Simulation summary

## PdSbF6 in Fm-3m
HSE06 results
calculated band gap: 0.00 eV

## YCu2Al3 in P6/mmm, Hg substituting for Al, 1 in 18
LDA results
density of states within about 0.4 eV of the Fermi level: 0.271 states/eV per atom